optB88-vdW predicts that Sr2RuSnO6 [I4/m, no. 87] (P = 2.5 GPa) has a DOS within ~0.2 eV of E_F of 0.507 states/eV per atom, a spin polarization around the Fermi energy of -99.73 % and a largest single-site spin moment (m_max) of 1.375 μ_B. r2SCAN gives C15 LaPt2 [Fd-3m, no. 227] a DOS within ~0.2 eV of E_F of 0.362 states/eV per atom. PBE predicts that In3GaBr3 [Pm-3m, no. 221] has a DOS within ~0.2 eV of E_F of 0.289 states/eV per atom, a Hill shear modulus of 7.52 GPa, a VRH Young's modulus of 20.31 GPa, a C11 of 57.14 GPa, a C12 of 5.53 GPa and a C44 of 2.16 GPa. r2SCAN gives Sr2TiRuO6 [P4/mmm, no. 123] (ε_biax = +2.4% in the (001) plane, all other strains zero) a DOS within ~0.2 eV of E_F of 0.153 states/eV per atom. r2SCAN predicts that MoNi [P4/mmm, no. 123] has a DOS within ~0.2 eV of E_F of 0.951 states/eV per atom, a spin polarization around the Fermi energy of -36.67 % and a largest single-site spin moment (m_max) of 0.681 μ_B. LDA gives RhCuAl4 [P4/mmm, no. 123] (P = 12 GPa) a DOS within ~0.2 eV of E_F of 0.423 states/eV per atom. LDA gives PtMoSe2Te2 [P3m1, no. 156] a DOS within ~0.2 eV of E_F of 0.457 states/eV per atom. rev-vdW-DF2 gives PbGeH8 [Amm2, no. 38] a DOS within ~0.2 eV of E_F of 0.186 states/eV per atom.